thermal atomic layer deposition of RhSi from Rh(CH2CHCH2)(CO)2 and then SiH3Cl on the silicon-terminated RhSi(011) surface (MnP structure, b < a < c), doses: 10 Pa for 2 s then 100 Pa for 10 s, with 5 s purges by a mean-field microkinetic model on optB88-vdW//rev-vdW-DF2 (worse than guessing on published processes) (remark: this model missed its lab check; growth from the precursor alone may be false; the model has no sink for the precursor's carbon, so any that stays limits growth; some by-products' volatility is assumed; unlimited, CVD-like growth from an endless supply of gas, with solid C favoured; the amount may depend on the film's assumed reach) -> net Rh growth per cycle (400 °C) 18 atoms/nm², net Si growth per cycle (400 °C) 24 atoms/nm²
dissociation step cyclo[CH2CHCHCHCHCH]_ads → C6H6_ads + H_ads on the Ru(10-11) slab by r2SCAN+rVV10//rev-vdW-DF2 (remark: the same calculation in rev-vdW-DF2 missed its lab check; the saddle is mainly another motion than the bond's breaking) -> activation barrier from the adsorbed reactant 0.22 eV
Ru(cyclo[C(CHCH3)CHCHCHCH]) adsorbed on Ru/Si-terminated CsCl-type RuSi(110) by RPBE//rev-vdW-DF2 (remark: the same calculation in rev-vdW-DF2 missed its lab check) -> formation energy (against Ru(s), CH4(g) and H2(g)) 9.03 eV
gas-phase reaction FeF2 → FeF + F by a collision-limit estimate on ωB97M-V//PBE0-D3(BJ) (remark: not checked against measurements; a ground state's spin is unsure) -> log10 of an upper bound on the high-pressure rate constant in s⁻¹ (200 °C) -45.4, log10 of an upper bound on the high-pressure rate constant in s⁻¹ (300 °C) -34.5, log10 of an upper bound on the high-pressure rate constant in s⁻¹ (400 °C) -26.9
GaN(0001) with every outermost Ga singly capped (OH:H2O = 3:1), etch step *Ga + *OH + HCl(g) → *Ga-Cl + H2O(g) (HCl turning OH into H2O), surface area of 1.05 nm² per cell by r2SCAN+rVV10 (remark: other bonds change too; the polar slab has an unscreened field; the saddle covers only a later part of the step; the saddle may be that of another motion; the surface is metastable, as it has a lower form) -> Bader charge of the reacting O atom at the transition state -1.28 e, Bader charge of the reacting Cl atom at the transition state -0.74 e, Bader charge of the reacting H atom at the transition state 0.63 e
sp²-bonded amorphous BN with a single Ga interstitial, Fermi energy at midgap by DD-PBE0 on r2SCAN geometries (remark: not checked against measurements; the glass is a bond-switching model) -> most stable charge state 1 e
wurtzite ZnO alloyed with Na and Y at 4.17% and 4.17% of the cation sites, respectively, no applied stress, one SQS realization with cell contents Zn44Na2Y2O48, uniformly poled (one domain) by PBEsol (remark: not checked against measurements) -> elastic constant C11 188 GPa, elastic constant C12 117 GPa, elastic constant C13 105 GPa, elastic constant C33 181 GPa, elastic constant C44 34 GPa
amorphous In-Ga-Zn-O (In:Ga:Zn = 1:3:2), Ga atom (bonded to 4 O; 2.97 Å from the defect) at interstitial H (charge -1; as H on metal; nearest metals Ga at 1.6 Å, Zn at 2.0 Å, Ga at 2.6 Å, Ga at 2.9 Å and Ga at 3.0 Å) by r2SCAN (remark: not checked against measurements; a learned potential made the glass; usually not the lowest form at this charge; without the cell's charged background, about 0.2 eV higher per unit of positive charge; with the core hole its sign may differ) -> initial-state Ga 1s binding-energy shift (relative to its element's mean in the defect-free film) -0.11 eV, initial-state Ga 1s binding-energy shift (relative to the same atom without the defect) 0.01 eV
gas-phase reaction PtF3 → PtF2 + F by ωB97M-V//PBE0-D3(BJ) (remark: not checked against measurements; spin-orbit coupling is treated only roughly) -> reaction enthalpy at 298 K 222.3 kJ/mol
gas-phase dissociation Si(NHMe) → Si + NHMe by r2SCAN-D4//ωB97X-D3(BJ) (remark: not checked against measurements) -> bond dissociation energy at 0 K 4.05 eV
Ru occupying a single Si vacancy 3.1 Å below the δ-Ni2Si(100) surface with Ni termination, b < a < c setting by RPBE on rescaled rev-vdW-DF2 geometries (remark: the same calculation in rev-vdW-DF2 missed its lab check on pure metals; a whole plane shifted sideways, so it may depend on the slab's size; reference state: metastable, as a structure with a displaced host atom lies lower) -> segregation energy (from the like site 3.5 Å deep, negative if this site is favored) -0.18 eV
ScBr* + H* → Sc* + HBr* on Al3Sc(111) (mixed Al/Sc termination) by harmonic transition-state theory on rev-vdW-DF2 (remark: this method missed its lab check on barriers; no saddle, and the path may rise further) -> log10 of the forward rate constant in s⁻¹ (200 °C, per site at unit coverages) -17.9, log10 of the forward rate constant in s⁻¹ (300 °C, per site at unit coverages) -12.3, log10 of the forward rate constant in s⁻¹ (400 °C, per site at unit coverages) -8.3, log10 of the backward rate constant in s⁻¹ (300 °C, per site at unit coverages) 11.3